First-principles data

Ba3Co2O9Sc (P-3m1) by CHGNet 0.3.0 (machine-learned potential) (remark: without LO-TO splitting) -> highest optical phonon frequency at Γ 537 1/cm
CePt2Zn3 (P6/mmm) by GGA-PBEsol (remark: doubtful) -> N(E) within ~0.2 eV of EF 1.409 states/eV per atom, max. atomic spin moment ms 0.466 μ_B
GeS2 (P42/nmc) by r²SCAN -> electron effective mass m* 0.26 m_e
Cs2F6Fe (P-3m1), AFM stacking of FM (10-10) layers by GGA-PBEsol -> net magnetization 0.11 μ_B/atom
IrPdPt2Si4 (Pm), (010) in-plane biaxial strain of +2% by r²SCAN -> cell volume per atom 15.0 Å³ per atom
Ag4Sc5Tl (P4/mmm) by OFR2 -> enthalpy of formation -0.29 eV/atom
wurtzite CdTe (P63mc) by WC -> elastic stiffness constant C33 72.11 GPa, elastic stiffness constant C44 11.65 GPa, isotropic Poisson ratio (VRH) 0.351, isotropic aggregate VP 3.211 km s⁻¹, vt (polycrystal) 1.538 km s⁻¹, θD^el 159.1 K; vs experiment: CdTe (F-43m): Debye temperature = 158 K; CdTe (zincblende, F-43m): Poisson's ratio = 0.41, longitudinal speed of sound = 3.35 km/s, transverse speed of sound = 1.7 km/s (300 K)
Cu3O4Sn (Fmm2) by GGA-PBEsol -> net magnetization 0.09 μ_B/atom